Computed values

amorphous SiOCN with 11% H (modelled as Si40O40N18C10H14), reaction Si-O + NH3 → Si-NH2 + H-O of one molecule with one Si-O bond, at one 1.63 Å bond picked as typical, with the attacked Si bonded to 1 O, 2 N and 1 C, and the leaving O to 2 Si at an angle of 114° to the bond; r²SCAN+rVV10 (remark: the glass is a bond-switching model); calculated zone-center band gap of the bare supercell before adding the molecule 4.89 eV; calculated reactant-state energy gap of the cell at the Gamma point (molecule alongside) 4.92 eV; calculated Γ-point band gap of the cell at the transition state 4.65 eV; calculated zone-centre energy gap of the cell at the product geometry 4.76 eV
amorphous phase of Hf2Si2O5N2, reaction Hf-O + HF → Hf-F + H-O of one molecule with one Hf-O bond, at one 1.96 Å bond picked for a low product, with the attacked Hf bonded to 6 O, and the leaving O to 2 Hf at an angle of 147° to the bond; PBE0-D3(BJ) on r²SCAN+rVV10 geometries (remark: a learned potential made the glass); calculated zone-center band gap of the bare supercell before adding the molecule 4.85 eV
amorphous phase of LaAlO3, reaction La-O + NH3 → La-NH2 + H-O of one molecule with one La-O bond, at one 2.37 Å bond picked for a low product, with the attacked La bonded to 6 O, and the leaving O to 4 La at angles of 96°, 115° and 138° to the bond; PBE0-D3(BJ) on r²SCAN+rVV10 geometries (remark: a learned potential made the glass); calculated zone-center band gap of the bare supercell before adding the molecule 6.04 eV; calculated reactant-state energy gap of the cell at the Gamma point (molecule alongside) 6.07 eV
amorphous phase of Al3O3N, reaction Al-O + H2O → Al-OH + H-O of one molecule with one Al-O bond, at one 1.72 Å bond picked as typical, with the attacked Al bonded to 3 O and 1 N, and the leaving O to 3 Al at angles of 109° and 144° to the bond; PBE0-D3(BJ) on r²SCAN+rVV10 geometries (remark: a learned potential made the glass; the attacked bond doesn't fully break); calculated Γ-point band gap of the cell at the transition state 5.48 eV; calculated zone-centre energy gap of the cell at the product geometry 5.46 eV
OSG (SiCOH) with a Si-CH2-Si to Si-O-Si ratio of 1:3 (Si32C16O48H32 cell), reaction Si-C + HF → Si-F + H-C of one molecule with one Si-C bond, at one 1.85 Å bond picked as typical, with the attacked Si bonded to 2 O and 2 C, and the leaving C to 2 H and 2 Si at angles of 105°, 109° and 118° to the bond; PBE0-D3(BJ) on r²SCAN+rVV10 geometries (remark: the glass is a bond-switching model); calculated zone-center band gap of the bare supercell before adding the molecule 7.01 eV; calculated reactant-state energy gap of the cell at the Gamma point (molecule alongside) 7.03 eV; calculated Γ-point band gap of the cell at the transition state 7.02 eV; calculated zone-centre energy gap of the cell at the product geometry 6.93 eV
B-doped silica glass with B/Si = 4/15 (simulated as Si30B8O72), reaction Si-O + H2O → Si-OH + H-O of one molecule with one Si-O bond, at one 1.63 Å bond picked as typical, with the attacked Si bonded to 4 O, and the leaving O to 2 Si at an angle of 140° to the bond; PBE0-D3(BJ) on r²SCAN+rVV10 geometries (remark: the glass is a bond-switching model); calculated zone-center band gap of the bare supercell before adding the molecule 8.24 eV; calculated reactant-state energy gap of the cell at the Gamma point (molecule alongside) 7.99 eV; calculated Γ-point band gap of the cell at the transition state 7.97 eV; calculated zone-centre energy gap of the cell at the product geometry 8.17 eV
Si32P4O74 model of phosphosilicate glass with one phosphorus atom per eight silicon atoms, reaction Si-O + HBr → Si-Br + H-O of one molecule with one Si-O bond, at one 1.61 Å bond picked as typical, with the attacked Si bonded to 4 O, and the leaving O to 2 Si at an angle of 162° to the bond; PBE0-D3(BJ) on r²SCAN+rVV10 geometries (remark: the glass is a bond-switching model); calculated zone-center band gap of the bare supercell before adding the molecule 7.79 eV; calculated reactant-state energy gap of the cell at the Gamma point (molecule alongside) 7.28 eV
amorphous SiO2 of low density, reaction Si-O + HF → Si-F + H-O of one molecule with one Si-O bond, at one 1.62 Å bond picked as typical, with the attacked Si bonded to 4 O, and the leaving O to 2 Si at an angle of 125° to the bond; r²SCAN+rVV10 (remark: the glass is a bond-switching model); calculated zone-center band gap of the bare supercell before adding the molecule 6.31 eV; calculated reactant-state energy gap of the cell at the Gamma point (molecule alongside) 6.30 eV
Si36N22C28H54 model of a-SiCN:H at 39 at% H, reaction Si-H + HBr → Si-Br + H2 of one molecule with one Si-H bond, at one 1.5 Å bond picked for a low transition state, with the attacked Si bonded to 1 H, 1 N and 2 C, and the leaving H to 1 Si; PBE0-D3(BJ) on r²SCAN+rVV10 geometries (remark: the glass is a bond-switching model; the highest of 2 saddles); calculated Γ-point band gap of the cell at the transition state 5.27 eV
hydrogenated a-SiC containing 42 atom % H (Si40C44H60 supercell), reaction Si-C + H2 → Si-H + H-C of one molecule with one Si-C bond, at one 1.97 Å bond picked for a low transition state, with the attacked Si bonded to 3 C and 1 Si, and the leaving C to 2 H and 2 Si at angles of 103°, 110° and 130° to the bond; PBE0-D3(BJ) on r²SCAN+rVV10 geometries (remark: the glass is a bond-switching model); calculated zone-center band gap of the bare supercell before adding the molecule 4.57 eV; calculated reactant-state energy gap of the cell at the Gamma point (molecule alongside) 4.55 eV; calculated Γ-point band gap of the cell at the transition state 4.16 eV; calculated zone-centre energy gap of the cell at the product geometry 4.63 eV
H-free a-SiO_xC_y with 9 at.% C (cell composition Si42C10O64), reaction Si-C + H2O → Si-OH + H-C of one molecule with one Si-C bond, at one 1.89 Å bond picked as typical, with the attacked Si bonded to 2 O and 2 C, and the leaving C to 4 Si at angles of 84°, 103° and 112° to the bond; PBE0-D3(BJ) on r²SCAN+rVV10 geometries (remark: the glass is a bond-switching model); calculated zone-center band gap of the bare supercell before adding the molecule 6.84 eV; calculated reactant-state energy gap of the cell at the Gamma point (molecule alongside) 6.84 eV; calculated Γ-point band gap of the cell at the transition state 6.08 eV; calculated zone-centre energy gap of the cell at the product geometry 6.78 eV
amorphous phase of Sc2O3, reaction Sc-O + H2O → Sc-OH + H-O of one molecule with one Sc-O bond, at one 2.11 Å bond picked for a low transition state and for a low product, with the attacked Sc bonded to 6 O, and the leaving O to 4 Sc at angles of 101°, 104° and 113° to the bond; r²SCAN+rVV10 (remark: a learned potential made the glass); calculated zone-center band gap of the bare supercell before adding the molecule 3.95 eV; calculated reactant-state energy gap of the cell at the Gamma point (molecule alongside) 3.99 eV
Si44N62H26 model of a-SiN:H with 20% hydrogen content, reaction Si-N + HF → Si-F + H-N of one molecule with one Si-N bond, at one 1.8 Å bond picked as typical, with the attacked Si bonded to 4 N, and the leaving N to 3 Si at angles of 113° and 140° to the bond; PBE0-D3(BJ) on r²SCAN+rVV10 geometries (remark: the glass is a bond-switching model); calculated zone-center band gap of the bare supercell before adding the molecule 6.19 eV; calculated reactant-state energy gap of the cell at the Gamma point (molecule alongside) 6.18 eV
borophosphosilicate glass (BPSG) with 3 B and 2 P atoms per 14 Si atoms (Si28B6P4O75 cell), reaction B-O + NH3 → B-NH2 + H-O of one molecule with one B-O bond, at one 1.35 Å bond picked as typical, with the attacked B bonded to 3 O, and the leaving O to 1 B and 1 Si at an angle of 149° to the bond; PBE0-D3(BJ) on r²SCAN+rVV10 geometries (remark: the glass is a bond-switching model); calculated zone-center band gap of the bare supercell before adding the molecule 7.73 eV; calculated reactant-state energy gap of the cell at the Gamma point (molecule alongside) 7.58 eV; calculated Γ-point band gap of the cell at the transition state 7.68 eV; calculated zone-centre energy gap of the cell at the product geometry 7.01 eV
amorphous phase of HfO2, reaction Hf-O + H2O → Hf-OH + H-O of one molecule with one Hf-O bond, at one 2.2 Å bond picked as typical, with the attacked Hf bonded to 6 O, and the leaving O to 4 Hf at angles of 99°, 102° and 105° to the bond; PBE0-D3(BJ) on r²SCAN+rVV10 geometries (remark: a learned potential made the glass; the attacked bond doesn't fully break; a higher saddle may lie on the way); calculated Γ-point band gap of the cell at the transition state 5.81 eV
methylated silica glass (SiCOH) with equal numbers of methyl groups and Si atoms (simulation cell Si22C22O33H66), reaction Si-O + HF → Si-F + H-O of one molecule with one Si-O bond, at one 1.63 Å bond picked as typical, with the attacked Si bonded to 3 O and 1 C, and the leaving O to 2 Si at an angle of 148° to the bond; PBE0-D3(BJ) on r²SCAN+rVV10 geometries (remark: the glass is a bond-switching model); calculated zone-center band gap of the bare supercell before adding the molecule 7.66 eV; calculated reactant-state energy gap of the cell at the Gamma point (molecule alongside) 7.68 eV; calculated zone-centre energy gap of the cell at the product geometry 7.68 eV